(100) face of MgO with no preadsorbed species, etch step NF3(g) → F (on 1 Mg) + NF2 (on 3 Mg and 1 O), with the surface's O-Mg and Mg-O parted (NF3 breaking its N-F bond), computational cell spanning 1.41 nm² in the surface plane | r2SCAN+rVV10 (remark: not checked against measurements) | activation barrier relative to the adsorbed reactants: 1.01 eV | transition state energy E_TS referenced to the free reactants: 0.66 eV | activation energy of the reverse reaction: 1.53 eV | overall activation barrier ΔE‡ (largest uphill difference between any state and a subsequent one): 1.01 eV